DFT results

## amorphous SiO₂ film surface with an areal OH density of 4.1/nm², reaction PH3 → PH2* + H* (with the H going to the surface's O, opening one of the surface's Si-O bonds), cell footprint 1.45 nm², gas pressure set to 10 Pa
transition-state theory on HSE06-D3(BJ)//r²SCAN+rVV10 results
remark: r2SCAN+rVV10 missed its lab check on sticking probabilities; one patch of a glass that a learned potential made; the product can fall back, so it assumes a further step that takes 1 s; the slab has a lower form
log10 of the net rate per site in s⁻¹, ignoring competing reactions (150 °C): -20.8
log10 of the net rate per site in s⁻¹, ignoring competing reactions (250 °C): -18.1
log10 of the net rate per site in s⁻¹, ignoring competing reactions (350 °C): -17.0
log10 of the net rate per site in s⁻¹, ignoring competing reactions (450 °C): -16.1